DFT results

Calculations on a near-interface Ge dangling bond with two Si and one Ge back-bonds at SiO2 on strain-relaxed Si0.25Ge0.75(001) (1.4 Å into the Si0.25Ge0.75 from interface 1, total charge +1, reaction: Ge-H + H in a bond of the channel → bare Ge + H2) with HISS + transition-state theory with a kT/h prefactor (remark: one path at one site in one model; the reactants have a lower arrangement; the same calculation in HSE06 missed its lab check) yield a log10 kf (kf in s⁻¹, ZPE-corrected) at 125 °C of 2.1 and a log10 kf (kf in s⁻¹, ZPE-corrected) at 400 °C of 6.7.

Calculations on an O vacancy near the interface in HfO2/SiO2/Si(110) (1.9 Å into the amorphous SiO2 from interface 1, the upper (110) face of Si against SiO2, total charge 0, reaction: Si-Si + H2 → Si-H + H-Si) with r²SCAN+rVV10 + transition-state theory with a kT/h prefactor (remark: one path at one site in one model; not checked against measurements) yield a log10 kf (kf in s⁻¹, ZPE-corrected) at 125 °C of -7.9, a log10 kf (kf in s⁻¹, ZPE-corrected) at 400 °C of 0.9, a common logarithm of the zero-point-corrected back-reaction rate in s⁻¹ at 125 °C of -13.1 and a common logarithm of the zero-point-corrected back-reaction rate in s⁻¹ at 400 °C of -2.2.

With HISS + transition-state theory with a kT/h prefactor, we obtain for a Si dangling bond (backed by three Si, a centre of the Pb family) near the interface of SiO2 on (001)-oriented Si (structure model 2) (1.2 Å into the Si from interface 2, total charge 0, reaction: Si-H + H′2 → Si-H′ + HH′) (remark: one path at one site in one model; the reactants have a lower arrangement; the same calculation in HSE06 missed its lab check) a log10 kf (kf in s⁻¹, ZPE-corrected) at 125 °C of -19.4 and a log10 kf (kf in s⁻¹, ZPE-corrected) at 400 °C of -6.0.

Calculations on a •Si≡SiO2 dangling-bond center close to the interface between SiO2 and (110)-oriented Si0.75Ge0.25 biaxially strained to Si (1.4 Å into the amorphous SiO2 from interface 1, total charge 0, reaction: Si• + HCl → Si-Cl + H) with r²SCAN + transition-state theory with a kT/h prefactor (remark: one path at one site in one model; not checked against measurements) yield a log10 kf (kf in s⁻¹, ZPE-corrected) at 125 °C of 7.4, a log10 kf (kf in s⁻¹, ZPE-corrected) at 400 °C of 9.9, a common logarithm of the zero-point-corrected back-reaction rate in s⁻¹ at 125 °C of 4.8 and a common logarithm of the zero-point-corrected back-reaction rate in s⁻¹ at 400 °C of 8.3.

With r²SCAN + transition-state theory with a kT/h prefactor, we obtain for an O vacancy near the interface of Al2O3 on Al0.25Ga0.75N(0001) (2.7 Å into the amorphous Al2O3 from interface 1, the Ga face, (0001), of Al0.25Ga0.75N against Al2O3, total charge +1, reaction: H in the O vacancy → the vacancy + H on a nearby anion) (remark: one path at one site in one model; not checked against measurements) a log10 kf (kf in s⁻¹, ZPE-corrected) at 125 °C of -17.0 and a log10 kf (kf in s⁻¹, ZPE-corrected) at 400 °C of -4.5.

With RPBE + transition-state theory with a kT/h prefactor, we obtain for dangling bond on a silicon atom with two Si and one O nearest neighbors, in the vicinity of the HfO2/Si(001) interface (0.4 Å into the Si from interface 1, the upper (001) face of Si against HfO2, total charge 0, reaction: Si• + H2 → Si-H + H) (remark: one path at one site in one model; the released atom ends up bonded, not free; the same calculation in HSE06 missed its lab check) a log10 kf (kf in s⁻¹, ZPE-corrected) at 125 °C of 4.1 and a log10 kf (kf in s⁻¹, ZPE-corrected) at 400 °C of 7.9.

Calculations on regular Zn-O bond near the a-Al2O3/a-InGaZn4O7 interface (0.1 Å into the amorphous InGaZn4O7 from interface 2, total charge 0, reaction: Zn-O + H2 → Zn-H + H-O) with HISS + transition-state theory with a kT/h prefactor (remark: one path at one site in one model; not checked against measurements) yield a log10 kf (kf in s⁻¹, ZPE-corrected) at 125 °C of 0.9, a log10 kf (kf in s⁻¹, ZPE-corrected) at 400 °C of 6.0, a common logarithm of the zero-point-corrected back-reaction rate in s⁻¹ at 125 °C of -1.2 and a common logarithm of the zero-point-corrected back-reaction rate in s⁻¹ at 400 °C of 4.8.

Calculations on regular Zn-O bond near the a-HfO2/a-InGaZnO4 interface (0.4 Å into the amorphous HfO2 from interface 1, total charge 0, reaction: Zn-O + H2 → Zn-H + H-O) with HISS + transition-state theory with a kT/h prefactor (remark: one path at one site in one model; the reactants have a lower arrangement; not checked against measurements) yield a log10 kf (kf in s⁻¹, ZPE-corrected) at 125 °C of 2.9 and a log10 kf (kf in s⁻¹, ZPE-corrected) at 400 °C of 7.2.

With HSE06 + transition-state theory with a kT/h prefactor, we obtain for a regular O atom near the interface of amorphous Al2O3 on amorphous InGaZnO4 (3.2 Å into the amorphous Al2O3 from interface 1, total charge +1, reaction: O-H → H on another O, sought towards the channel's middle) (remark: one path at one site in one model; not checked against measurements) a log10 kf (kf in s⁻¹, ZPE-corrected) at 125 °C of 4.5 and a log10 kf (kf in s⁻¹, ZPE-corrected) at 400 °C of 8.1.

Calculations on a trivalent carbon defect bonded to three silicon atoms near the interface of SiO2 on the polar faces of 4H-SiC (0.8 Å into the 4H-SiC from interface 2, the C face, (000-1), of 4H-SiC against SiO2, total charge 0, reaction: C-H + H′2 → C-H′ + HH′) with HSE06 + transition-state theory with a kT/h prefactor (remark: one path at one site in one model; this method missed its lab check) yield a log10 kf (kf in s⁻¹, ZPE-corrected) at 125 °C of -31.7, a log10 kf (kf in s⁻¹, ZPE-corrected) at 400 °C of -13.2, a common logarithm of the zero-point-corrected back-reaction rate in s⁻¹ at 125 °C of -31.4 and a common logarithm of the zero-point-corrected back-reaction rate in s⁻¹ at 400 °C of -13.1.

Calculations on a near-interface Ge dangling bond with two Si and one Ge back-bonds at SiO2 on strain-relaxed Si0.5Ge0.5(001) (0.9 Å into the Si0.5Ge0.5 from interface 1, total charge 0, reaction: Ge• + H2O → Ge-OH + H) with LC-ωPBE + transition-state theory with a kT/h prefactor (remark: one path at one site in one model; the released atom ends up bonded, not free; not checked against measurements) yield a log10 kf (kf in s⁻¹, ZPE-corrected) at 125 °C of -0.1 and a log10 kf (kf in s⁻¹, ZPE-corrected) at 400 °C of 5.4.

Calculations on vacant O site near the boundary between non-crystalline SiO2 and non-crystalline InGaZnO4 (model 2) (0.5 Å into the amorphous SiO2 from interface 2, total charge +1, reaction: H in the O vacancy → the vacancy + H on a nearby anion) with HISS + transition-state theory with a kT/h prefactor (remark: one path at one site in one model; not checked against measurements) yield a log10 kf (kf in s⁻¹, ZPE-corrected) at 125 °C of -25.1 and a log10 kf (kf in s⁻¹, ZPE-corrected) at 400 °C of -9.3.

With r²SCAN + transition-state theory with a kT/h prefactor, we obtain for a threefold-coordinated Ge atom with one dangling bond and three Ge neighbours, near the interface between SiO2 and Ge(001) (0.7 Å into the Ge from interface 1, total charge 0, reaction: Ge• + H2 → Ge-H + H) (remark: one path at one site in one model; not checked against measurements) a log10 kf (kf in s⁻¹, ZPE-corrected) at 125 °C of -5.0 and a log10 kf (kf in s⁻¹, ZPE-corrected) at 400 °C of 2.5.

Calculations on a regular Si-O bond near the interface of HfO2/SiO2 on Si0.75Ge0.25(001) strained to Si (0.5 Å into the amorphous SiO2 from interface 1, the upper (001) face of Si0.75Ge0.25 against SiO2, total charge 0, reaction: Si-O + NH3 → Si-NH2 + H-O) with HSE06 + transition-state theory with a kT/h prefactor (remark: one path at one site in one model; may include a change elsewhere in the stack; not checked against measurements) yield a log10 kf (kf in s⁻¹, ZPE-corrected) at 125 °C of -24.4 and a log10 kf (kf in s⁻¹, ZPE-corrected) at 400 °C of -8.9.

Calculations on a dangling bond on an N atom bonded to two Si, near Si3N4/polar-Al0.25Ga0.75N interfaces (3.3 Å into the amorphous Si3N4 from interface 1, the metal face, (0001), of Al0.25Ga0.75N against Si3N4, total charge 0, reaction: N-H + H′2 → N-H′ + HH′) with RPBE + transition-state theory with a kT/h prefactor (remark: one path at one site in one model; not checked against measurements) yield a log10 kf (kf in s⁻¹, ZPE-corrected) at 125 °C of -7.6, a log10 kf (kf in s⁻¹, ZPE-corrected) at 400 °C of 1.0, a common logarithm of the zero-point-corrected back-reaction rate in s⁻¹ at 125 °C of -7.5 and a common logarithm of the zero-point-corrected back-reaction rate in s⁻¹ at 400 °C of 1.1.

With r²SCAN + transition-state theory with a kT/h prefactor, we obtain for near-interface Si dangling bond (back bonds: 2 N, 1 O) in Si4O5N2 on Si(001) (4.1 Å into the amorphous Si4O5N2 from interface 1, total charge 0, reaction: Si-F + H2O → Si-OH + HF) (remark: one path at one site in one model; an end point may not be fully relaxed; not checked against measurements) a log10 kf (kf in s⁻¹, ZPE-corrected) at 125 °C of -7.2 and a log10 kf (kf in s⁻¹, ZPE-corrected) at 400 °C of 1.3.

With r²SCAN + transition-state theory with a kT/h prefactor, we obtain for oxygen vacancy near the a-Al2O3/a-InGa3Zn2O8 interface (0.8 Å into the amorphous InGa3Zn2O8 from interface 2, total charge +2, reaction: H in the O vacancy + H on a nearby anion → the vacancy + H2) (remark: one path at one site in one model; the reactants have a lower arrangement; not checked against measurements) a log10 kf (kf in s⁻¹, ZPE-corrected) at 125 °C of 6.7 and a log10 kf (kf in s⁻¹, ZPE-corrected) at 400 °C of 9.5.

With RPBE + transition-state theory with a kT/h prefactor, we obtain for oxygen vacancy near the a-HfO2/a-In3GaZn2O8 interface (2.9 Å into the amorphous In3GaZn2O8 from interface 1, total charge 0, reaction: the O vacancy + H2 → 2 H on its cations) (remark: one path at one site in one model; the reactants have a lower arrangement; not checked against measurements) a log10 kf (kf in s⁻¹, ZPE-corrected) at 125 °C of -1.1 and a log10 kf (kf in s⁻¹, ZPE-corrected) at 400 °C of 4.9.

With RPBE + transition-state theory with a kT/h prefactor, we obtain for regular Hf-O bond near the a-HfO2/a-InGa3Zn2O8 interface (3.0 Å into the amorphous HfO2 from interface 1, total charge 0, reaction: among the atoms of Hf-O + HF, a step that breaks O-Hf, O-H, O-Hf, O-Hf, Hf-O, Hf-O and Hf-F and forms Zn-O, O-Hf, O-Hf, O-Hf, O-Hf, O-Hf, O-H, Hf-F, Hf-O, Hf-F and Hf-O) (remark: one path at one site in one model; a more direct path may be much lower; may include a change elsewhere in the stack; more than one step, with one saddle converged; not checked against measurements) a log10 kf (kf in s⁻¹, ZPE-corrected) at 125 °C of -3.0, a log10 kf (kf in s⁻¹, ZPE-corrected) at 400 °C of 3.8, a common logarithm of the zero-point-corrected back-reaction rate in s⁻¹ at 125 °C of -2.3 and a common logarithm of the zero-point-corrected back-reaction rate in s⁻¹ at 400 °C of 4.2.

With HISS + transition-state theory with a kT/h prefactor, we obtain for oxygen vacancy near the a-HfO2/a-SiO2 interface (2.7 Å into the amorphous HfO2 from interface 1, total charge 0, reaction: the O vacancy + H2 → 2 H on its cations) (remark: one path at one site in one model; an end point may not be fully relaxed; more than one step, with one saddle converged; not checked against measurements) a log10 kf (kf in s⁻¹, ZPE-corrected) at 125 °C of 10.8 and a log10 kf (kf in s⁻¹, ZPE-corrected) at 400 °C of 11.9.

With HSE06 + transition-state theory with a kT/h prefactor, we obtain for a Ga dangling bond (back-bonds to two As and one O) near Al2O3 on In0.5Ga0.5As(001) with a cation-terminated surface (0.5 Å into the In0.5Ga0.5As from interface 2, the lower cation-terminated (001) face of In0.5Ga0.5As against Al2O3, total charge +1, reaction: Ga-H + H in a bond of the channel → bare Ga + H2) (remark: one path at one site in one model; the bonds that change differ from those named; not checked against measurements) a log10 kf (kf in s⁻¹, ZPE-corrected) at 125 °C of 2.7, a log10 kf (kf in s⁻¹, ZPE-corrected) at 400 °C of 7.1, a common logarithm of the zero-point-corrected back-reaction rate in s⁻¹ at 125 °C of 0.9 and a common logarithm of the zero-point-corrected back-reaction rate in s⁻¹ at 400 °C of 6.0.

Calculations on a N3≡Ga• dangling bond near the SiO2/GaN polar-face interfaces (0.7 Å into the GaN from interface 1, the Ga face, (0001), of GaN against SiO2, total charge 0, reaction: Ga-H + H′2 → Ga-H′ + HH′) with RPBE + transition-state theory with a kT/h prefactor (remark: one path at one site in one model; an end point may not be fully relaxed; more than one step, with one saddle converged; not checked against measurements) yield a log10 kf (kf in s⁻¹, ZPE-corrected) at 125 °C of 5.1 and a log10 kf (kf in s⁻¹, ZPE-corrected) at 400 °C of 8.5.

With HSE06 + transition-state theory with a kT/h prefactor, we obtain for oxygen vacancy near the a-HfO2/a-In2O3 interface (6.5 Å into the amorphous In2O3 from interface 2, total charge 0, reaction: the O vacancy + H2 → 2 H on its cations) (remark: one path at one site in one model; not checked against measurements) a log10 kf (kf in s⁻¹, ZPE-corrected) at 125 °C of 8.1, a log10 kf (kf in s⁻¹, ZPE-corrected) at 400 °C of 10.3, a common logarithm of the zero-point-corrected back-reaction rate in s⁻¹ at 125 °C of 3.0 and a common logarithm of the zero-point-corrected back-reaction rate in s⁻¹ at 400 °C of 7.3.

With r²SCAN+rVV10 + transition-state theory with a kT/h prefactor, we obtain for an O vacancy in the near-interface region of amorphous SiO2 on a single MoS2 layer (2.5 Å into the amorphous SiO2 from interface 1, total charge 0, reaction: Si-Si + H2 → Si-H + H-Si) (remark: one path at one site in one model; not checked against measurements) a log10 kf (kf in s⁻¹, ZPE-corrected) at 125 °C of -11.7, a log10 kf (kf in s⁻¹, ZPE-corrected) at 400 °C of -1.4, a common logarithm of the zero-point-corrected back-reaction rate in s⁻¹ at 125 °C of -29.7 and a common logarithm of the zero-point-corrected back-reaction rate in s⁻¹ at 400 °C of -12.1.

Calculations on a threefold-coordinated Ge atom with one dangling bond and three Ge neighbours, near the interface between GeO2 and Ge(001) (1.5 Å into the Ge from interface 2, total charge 0, reaction: Ge• + H2 → Ge-H + H) with r²SCAN+rVV10 + transition-state theory with a kT/h prefactor (remark: one path at one site in one model; the released atom ends up bonded, not free; not checked against measurements) yield a log10 kf (kf in s⁻¹, ZPE-corrected) at 125 °C of -2.1 and a log10 kf (kf in s⁻¹, ZPE-corrected) at 400 °C of 4.3.

Calculations on an interface-adjacent O vacancy for o-Hf0.5Zr0.5O2(100) on a-SiO2 (5.0 Å into the amorphous SiO2 from interface 1, total charge 0, reaction: Si-Si + H2O → Si-OH + H-Si) with HISS + transition-state theory with a kT/h prefactor (remark: one path at one site in one model; may include a change elsewhere in the stack; the start differs between HSE06 and r2SCAN; not checked against measurements) yield a log10 kf (kf in s⁻¹, ZPE-corrected) at 125 °C of -6.1 and a log10 kf (kf in s⁻¹, ZPE-corrected) at 400 °C of 1.9.

Calculations on oxygen vacancy near the a-Al2O3/a-In3GaZn2O8 interface (0.4 Å into the amorphous Al2O3 from interface 1, total charge +1, reaction: H in the O vacancy → the vacancy + H on a nearby anion) with r²SCAN + transition-state theory with a kT/h prefactor (remark: one path at one site in one model; not checked against measurements) yield a log10 kf (kf in s⁻¹, ZPE-corrected) at 125 °C of -12.8, a log10 kf (kf in s⁻¹, ZPE-corrected) at 400 °C of -2.1, a common logarithm of the zero-point-corrected back-reaction rate in s⁻¹ at 125 °C of 3.6 and a common logarithm of the zero-point-corrected back-reaction rate in s⁻¹ at 400 °C of 7.7.

Calculations on an As dangling bond (backed by three Ga) near the interface of HfO2 on GaAs(110) (1.2 Å into the GaAs from interface 2, the lower (110) face of GaAs against HfO2, total charge +1, reaction: among the atoms of As-H + H on an anion, a step that breaks As-H and O-H and forms As-H and As-H) with r²SCAN + transition-state theory with a kT/h prefactor (remark: one path at one site in one model; a more direct path may be much lower; not checked against measurements) yield a log10 kf (kf in s⁻¹, ZPE-corrected) at 125 °C of -3.3 and a log10 kf (kf in s⁻¹, ZPE-corrected) at 400 °C of 3.6.

With RPBE + transition-state theory with a kT/h prefactor, we obtain for a dangling bond on an As atom bonded to two Ga and one Al, close to the interface of As-terminated GaAs(001) with Al2O3 (1.0 Å into the GaAs from interface 2, the lower As-terminated (001) face of GaAs against Al2O3, total charge 0, reaction: As-H → bare As + H in a nearby bond) (remark: one path at one site in one model; the bonds that change differ from those named; not checked against measurements) a log10 kf (kf in s⁻¹, ZPE-corrected) at 125 °C of -5.7 and a log10 kf (kf in s⁻¹, ZPE-corrected) at 400 °C of 2.1.

Calculations on an N vacancy near the interface of Si3N4 deposited on the polar faces of GaN (1.5 Å into the amorphous Si3N4 from interface 1, the Ga face, (0001), of GaN against Si3N4, total charge +2, reaction: H in the N vacancy → the vacancy + H on a nearby anion) with HISS + transition-state theory with a kT/h prefactor (remark: one path at one site in one model; not checked against measurements) yield a log10 kf (kf in s⁻¹, ZPE-corrected) at 125 °C of -6.8, a log10 kf (kf in s⁻¹, ZPE-corrected) at 400 °C of 1.5, a common logarithm of the zero-point-corrected back-reaction rate in s⁻¹ at 125 °C of -16.7 and a common logarithm of the zero-point-corrected back-reaction rate in s⁻¹ at 400 °C of -4.4.

With LC-ωPBE + transition-state theory with a kT/h prefactor, we obtain for a threefold-coordinated N with a dangling bond (bonded to three Ga) near the Al2O3/GaN(0001) interface (1.1 Å into the GaN from interface 2, the N face, (000-1), of GaN against Al2O3, total charge 0, reaction: among the atoms of N• + H2, a step that breaks N-H and forms N-H) (remark: one path at one site in one model; a more direct path may be much lower; the dangling bond's spin starts on another atom; not checked against measurements) a log10 kf (kf in s⁻¹, ZPE-corrected) at 125 °C of 4.6, a log10 kf (kf in s⁻¹, ZPE-corrected) at 400 °C of 8.2, a common logarithm of the zero-point-corrected back-reaction rate in s⁻¹ at 125 °C of 4.6 and a common logarithm of the zero-point-corrected back-reaction rate in s⁻¹ at 400 °C of 8.2.

Calculations on dangling bond on a germanium atom with two Ge and one O nearest neighbors, in the vicinity of the Al2O3/Ge(001) interface (0.3 Å into the Ge from interface 2, the lower (001) face of Ge against Al2O3, total charge 0, reaction: Ge• + H2O → Ge-OH + H) with RPBE + transition-state theory with a kT/h prefactor (remark: one path at one site in one model; the bonds that change differ from those named; the released atom ends up bonded, not free; a carrier stays in the bands, so the reacting atoms have another charge; not checked against measurements) yield a log10 kf (kf in s⁻¹, ZPE-corrected) at 125 °C of -3.4, a log10 kf (kf in s⁻¹, ZPE-corrected) at 400 °C of 3.5, a common logarithm of the zero-point-corrected back-reaction rate in s⁻¹ at 125 °C of -1.1 and a common logarithm of the zero-point-corrected back-reaction rate in s⁻¹ at 400 °C of 4.9.